First-principles data

Task: estimate the r2SCAN+rVV10 with HSE06 band edges result for a film of ScAl3N4(010) [wurtzite (11-20)] on rhombohedral Ga2O3(01-12).
Answer: valence-band edge of ScAl3N4 above that of Ga2O3 1.16 eV and conduction-band edge of ScAl3N4 above that of Ga2O3 1.57 eV